First-principles data

Crystal  Space group  Functional  E_f [eV atom⁻¹]
AgAlSiTe2Se2  P1  DFT-r2SCAN  -0.44
C10H8Br2F2Sb2Pd  P-1  rVV10  -0.08